{"compound": "Ge5Si", "space_group": "Imm2", "method": "HSE06", "magnetization M [μB per atom]": 0.00}
{"compound": "TaReTcSb", "space_group": "P4/nmm", "method": "r²SCAN+rVV10", "magnetization M [μB per atom]": 0.00}
{"compound": "K2HgO2", "space_group": "I4/mmm", "method": "HSE06", "magnetization M [μB per atom]": 0.00}
{"compound": "vacancy-ordered double perovskite Rb2HfBr6", "method": "r²SCAN+rVV10", "magnetization M [μB per atom]": 0.00}
{"compound": "Tl3Ag2Te6", "space_group": "I4/mmm", "method": "PBEsol", "magnetization M [μB per atom]": 0.00}
{"compound": "CaGa2Ge2O8", "space_group": "P-1", "method": "r2SCAN", "magnetization M [μB per atom]": 0.00}
{"compound": "MgTaOs2", "space_group": "Fm-3m", "method": "r2SCAN", "magnetization M [μB per atom]": 0.00}
{"compound": "PbLu2F8", "space_group": "C2/m", "method": "r2SCAN", "magnetization M [μB per atom]": 0.00}
{"compound": "Na3Hg6Sn4F23", "space_group": "C2", "method": "r2SCAN", "magnetization M [μB per atom]": 0.00}
{"compound": "NaCuTe2", "space_group": "P4/nmm", "method": "r²SCAN+rVV10", "magnetization M [μB per atom]": 0.00}
{"compound": "Cs3PO2S2", "space_group": "Pnma", "method": "r2SCAN", "magnetization M [μB per atom]": 0.00}
{"compound": "TlPbTe2F2", "space_group": "P21/m", "method": "r²SCAN+rVV10", "magnetization M [μB per atom]": 0.00}